Computed values

formula; symmetry; system; functional; remark; energy of formation [eV/atom]; observed
WMoS4; Pmma; -; optB88-vdW; -; -1.1; -
Sr4RhTaO8; C2/m; -; DFT-PBE; doubtful: it includes the strain energy of another functional's geometry; -2.6; -
GaGeN2; P63/mmc; -; rev-vdW-DF2; doubtful: it includes the strain energy of another functional's geometry; 0.3; -
LaSbO3; P21/m; -; DFT-PBE; -; -2.4; -
ReSTe; P63mc; -; PBE+D3(BJ); -; -0.1; -
Ga4TeSe2S; P3m1; P3m1 order with 12% unlike pairs; PBE+D3(BJ); -; -0.5; -
PbBi2ZrO6; R32; -; MACE-MPA-0 (machine-learned potential); -; -1.7; -
Cd2SSe; Pmc21; Pmc21 order with 25% unlike pairs; PET-MAD-S 1.6 (machine-learned potential); -; -0.8; -
CsBr; P63/mmc; -; MACE-MPA-0+D3(BJ) (machine-learned potential); -; -2.0; CsBr (Pm-3m): formation enthalpy = -395 kJ/mol (298 K)
PdSi; P213; -; DFT-PBE; -; -0.4; PdSi (Pnma): formation enthalpy = -54 kJ/mol
Ba2ScSbS6; Fm-3m; -; PET-OMat-S (machine-learned potential); -; -1.3; -
ZrMoSe8; P422; -; SevenNet-l3i5 (machine-learned potential); -; -0.5; -
W3ReS4Te4; Pm; -; DFT (LDA); doubtful: it includes the strain energy of another functional's geometry; -0.4; -
Ba3ZrTi2O9; Cmmm; -; MACE-MPA-0 (machine-learned potential); -; -3.3; -
Sc2InGaO6; R3; -; DFT-r2SCAN; doubtful: it includes the strain energy of another functional's geometry; -2.9; -
ZrSi4C5; R3m; -; PW91; doubtful: it includes the strain energy of another functional's geometry; -0.1; -
Sc5N4P; C2/m; -; DFT-PBE; -; -1.7; -
W4SeTe7; P3m1; -; DFT-PBE; doubtful: it includes the strain energy of another functional's geometry; 0.0; -
HfPdSi2; Pmc21; -; PET-OMat-S (machine-learned potential); -; -0.5; -
W3S5Se; -; free-standing 2D crystal; DFT-PBE; doubtful: it includes the strain energy of another functional's geometry; -0.8; -
ErMg2 Laves phase; -; -; DFT-PBEsol; -; -0.1; -
Ta3Cr3Ga5; P63/mmc; -; DFT-PBE; -; 0.1; -
AgY3S3TeSe; P-6; -; SevenNet-0 (machine-learned potential); -; -1.2; -
ScInN2; P3m1; -; DFT-PBE; -; -0.8; -
Pb2HfTiO6; P4mm; -; DFT-PBE; -; -2.4; -
SrAg4CTe; R3m; -; DFT-PBE; -; 0.3; -
Ge2Sb2Se5; P-3m1; -; rev-vdW-DF2; -; -0.3; -
MnFeNi6; P4/mmm; -; DFT-PBEsol; -; -0.1; -
Pb3ZnSe4; R-3m; -; DFT-PBE; -; -0.5; -
MnFePtPd; Pmmm; -; DFT-PBEsol; "not the ground state; doubtful: it includes the strain energy of another functional's geometry"; -0.1; -
TiPtS4; P2/m; -; PBE+D3(BJ); -; -0.9; -
BiSb; Fm-3m; -; rSCAN; -; 0.1; -